Calculated properties

- aqueous-phase oxidation of In(OH)2(H2O)-NH2 (a model cluster for InN) with H2O2 at the In-N bond, multistep oxidation in 1 M etchant with 3 extra explicit solvent waters: ωB97M-V/SMD//B3LYP-D4 (remark: this method missed its lab check; probably too high, as this functional overestimates saddles with a long O-O bond; includes the metal's uptake of water; the metal may hold too few waters) electronic energy of the second transition state relative to the separated reactants (In-O forms, N-O forms, In-N breaks and O-O breaks) 75.5 kJ/mol
- aqueous acid attack by H3O⁺ on cluster-modeled GaAs (Ga(OH)2(H2O)-AsH2) with hydrolytic Ga-As bond rupture, 1 further explicit water, etchant at 1 mol/L, hydrolysis: ωB97M-V/SMD//B3LYP-D4 (remark: this method missed its lab check; the vibrations don't confirm a saddle; includes the metal's uptake of water; the metal may hold too few waters; with so few waters the separated reactants lie too high, so the etchant seems too reactive) electronic energy of TS2 (Ga-As bond cleavage) relative to the separated reactants -50.5 kJ mol⁻¹
- aqueous oxidation of the Si-C bond of SiF3-CH3 (a cluster model of a low-k organosilicate) by H2O2 with F⁻, 3 additional explicit water molecules, 1 M preassociated etchant, stepwise oxidation: ωB97M-V/SMD//B3LYP-D4 (remark: this method missed its lab check; probably too high, as this functional overestimates saddles with a long O-O bond) electronic energy of the second transition state relative to the separated reactants (Si-O forms, C-O forms, Si-C breaks, O-O breaks and H transfer) 81.9 kJ/mol
- [B(OH)F2-OSiH3]⁻ + HF2⁻ reaction (B–O bond cleavage, aqueous, cluster model of borosilicate glass), 1 M etchant, +3 explicit H2O, dissociative route: ωB97M-V/SMD//B3LYP-D4 (remark: this method missed its lab check; no saddle was found, so a constrained structure stands in for it; continuum solvation is poor at so high a charge) E_elec of the B–F bond-forming transition state TS2 relative to the sum of the isolated reactant energies 42.0 kJ mol⁻¹
- aqueous cleavage of the Si-Si bond of SiH(OSiH3)2-SiH3 (a cluster model of silicon's native oxide) by F⁻, 3 additional explicit water molecules, 1 M etchant, associative mechanism: ωB97M-V/SMD//B3LYP-D4 (remark: this method missed its lab check; no saddle was found, so a constrained structure stands in for it) second-transition-state electronic energy ΔE measured from the isolated reactants (Si–Si bond scission) -23.0 kJ mol⁻¹
- aqueous-phase oxidation of InCl2(H2O)-NH2 (a model cluster for InN) with H2O2 at the In-N bond, multistep oxidation in 1 M etchant with 3 extra explicit solvent waters: ωB97M-V/SMD//B3LYP-D4 (remark: this method missed its lab check; probably too high, as this functional overestimates saddles with a long O-O bond; includes the metal's uptake of water; the metal may hold too few waters) electronic energy of the second transition state relative to the separated reactants (In-O forms, N-O forms, In-N breaks and O-O breaks) 70.6 kJ/mol